{"formula": "TaHf2Se3Te3", "sg": "P3m1, #156", "case": "-4.5% biaxial strain in (0001), no Poisson relaxation", "xc": "r²SCAN+D3(BJ)", "mean distance to the nearest neighbour [Å]": 2.701, "shortest distance from Se to its first shell of neighbours [Å]": 2.590, "longest distance from Se to its first shell of neighbours [Å]": 2.632}
{"formula": "Cu3Ru3W2", "sg": "Amm2, #38", "xc": "PET-OMAD-S (machine-learned potential)", "shear modulus (Hill average) [GPa]": 103.2, "Young's modulus (Hill average) [GPa]": 273.8, "Poisson's ratio (Hill average)": 0.326, "longitudinal speed of sound in a polycrystal [km/s]": 5.426, "transverse speed of sound in a polycrystal [km/s]": 2.758, "elastic Debye temperature [K]": 389.6}